r2SCAN shifted to the HSE06 gap predicts that Cu3PmS3 in R-3, #148 has a n_∞ of 2.89, a high-frequency dielectric constant of 8.35, an optical constant n at 589 nm of 3.32, a birefringence Δn at long wavelengths of 0.185, a Δn at 589 nm of 0.365 and a lowest photon energy with direct absorption coefficient α_dir ≥ 1 μm⁻¹ of 2.46 eV.
r2SCAN shifted to the HSE06 gap gives Li2PaTaO6 in P21/c a n_∞ of 2.04, a high-frequency dielectric constant of 4.17, an optical constant n at 589 nm of 2.09, a birefringence Δn at long wavelengths of 0.027, a Δn at 589 nm of 0.030 and an Abbe no. of 32.
r2SCAN+U shifted to the HSE06 gap gives UNaK2Br8 in P2/m, #10 a n_∞ of 1.77, a high-frequency dielectric constant of 3.15, an optical constant n at 589 nm of 1.80, a birefringence Δn at long wavelengths of 0.062, a Δn at 589 nm of 0.252 and a lowest photon energy with direct absorption coefficient α_dir ≥ 1 μm⁻¹ of 1.77 eV.
r2SCAN shifted to the HSE06 gap predicts that ScAg2SrF8 in P-1, #2 has a n_∞ of 2.58, a high-frequency dielectric constant of 6.66, an optical constant n at 589 nm of 1.46, a birefringence Δn at long wavelengths of 2.202, a Δn at 589 nm of 0.699 and a lowest photon energy with direct absorption coefficient α_dir ≥ 1 μm⁻¹ of 0.70 eV.
r2SCAN shifted to the HSE06 gap gives Ba2O2F2 in C2/m, #12 a n_∞ of 1.63, a high-frequency dielectric constant of 2.65, an optical constant n at 589 nm of 1.64, a birefringence Δn at long wavelengths of 0.074, a Δn at 589 nm of 0.075 and an Abbe no. of 61.
r2SCAN+rVV10 shifted to the HSE06 gap gives Tl2Bi2US6 in C2/m a n_∞ of 2.73, a high-frequency dielectric constant of 7.48, an optical constant n at 589 nm of 2.96, a birefringence Δn at long wavelengths of 0.143, a Δn at 589 nm of 0.187 and a lowest photon energy with direct absorption coefficient α_dir ≥ 1 μm⁻¹ of 2.31 eV.
r2SCAN shifted to the HSE06 gap gives GdRb3Si2O7 in P6_3/mmc, #194 a n_∞ of 1.66, a high-frequency dielectric constant of 2.75, an optical constant n at 589 nm of 1.67, a birefringence Δn at long wavelengths of 0.001, a Δn at 589 nm of 0.001 and an Abbe no. of 58.
r2SCAN shifted to the HSE06 gap gives Sr3Ga3SbSi2O14 in P321 a n_∞ of 1.72, a high-frequency dielectric constant of 2.97, an optical constant n at 589 nm of 1.74, a birefringence Δn at long wavelengths of 0.019, a Δn at 589 nm of 0.019 and an Abbe no. of 57.
r2SCAN shifted to the HSE06 gap predicts that CuSeO4 in P2_1/m, #11 has a n_∞ of 1.90, a high-frequency dielectric constant of 3.62, an optical constant n at 589 nm of 1.95, a birefringence Δn at long wavelengths of 0.088, a Δn at 589 nm of 0.104 and an Abbe no. of 22.
r2SCAN shifted to the HSE06 gap predicts that CeLi2Cs2O4 in C2/m, #12 has a n_∞ of 1.89, a high-frequency dielectric constant of 3.59, an optical constant n at 589 nm of 1.94, a birefringence Δn at long wavelengths of 0.084, a Δn at 589 nm of 0.095 and an Abbe no. of 29.
r2SCAN+rVV10 shifted to the HSE06 gap gives Tl5Te2Br in I4/mcm a n_∞ of 3.62, a high-frequency dielectric constant of 13.1, an optical constant n at 589 nm of 4.87, a birefringence Δn at long wavelengths of 0.007, a Δn at 589 nm of 0.029 and a lowest photon energy with direct absorption coefficient α_dir ≥ 1 μm⁻¹ of 1.25 eV.
r2SCAN shifted to the HSE06 gap + SOC gives SrRa3Po4 in Cmmm, #65 a n_∞ of 2.55, a high-frequency dielectric constant of 6.49, an optical constant n at 589 nm of 3.04, a birefringence Δn at long wavelengths of 0.005, a Δn at 589 nm of 0.033 and a lowest photon energy with direct absorption coefficient α_dir ≥ 1 μm⁻¹ of 1.72 eV.